First-principles data

compound, system, theory, remark, O 1s XPS binding energy shift (initial-state approximation) referenced to the mean of all O sites in the defect-free film [eV], initial-state O 1s core-level binding energy shift relative to the same atom in the defect-free structure [eV]
amorphous InGaZnO4 cooled from the melt at 3 K/ps, "O atom (bonded to 2 In, 1 Ga and 1 Zn; 2.36 Å from the defect) at an O vacancy (charge 0; the missing O was bonded to 1 In, 1 Ga and 2 Zn; nearest metals Ga at 1.5 Å, Zn at 1.5 Å, In at 2.2 Å, Zn at 2.5 Å and Zn at 3.6 Å)", DFT (r2SCAN), not checked against measurements; a learned potential made the glass; with the core hole its sign may differ, 0.23, 0.19